| Compound | Symmetry | Theory | Average Sb BEC [e] | Highest principal index of refraction |
|---|---|---|---|---|
| TlCa2SbTe4 | Cmmm, #65 | derived from perturbation theory for the dielectric response (r2SCAN) | 7.67 | 4.29 |